Calculated properties

At the rev-vdW-DF2 level, atomic Cl adsorbed on Si-terminated IrSi(011) (axes b < a < c) precovered with 7.6 Si per nm² (1.57 nm² cell) (remark: the surface itself rearranges) shows a shortest Cl-Si distance (adsorbate Cl, surface Si) of 2.09 Å.